First-principles data

Si vacancy near the interface of a SiO2 layer on 4H-SiC(11-20), 2.3 Å into the 4H-SiC from interface 1, at a site bonded to 4 C / HISS (remark: one site in one model; the defect moves or rebonds away from this site; its rebonding leaves an atom further out short of a bond; the same calculation in HSE06 missed its lab check) / +2/+1 trap level above the valence band edge of 4H-SiC 1.26 eV
C_i near the Al2O3/4H-SiC(0001) interface, 3.1 Å into the amorphous Al2O3 from interface 1, the Si face, (0001), of 4H-SiC against Al2O3, bonded to 1 Al + 2 O at charge +2, bonded to 4 Al at charge -4 / TASK (remark: one site in one model; a metastable level in HSE06; the same calculation in HSE06 missed its lab check) / 0/-1 trap level above the valence band edge of 4H-SiC 1.50 eV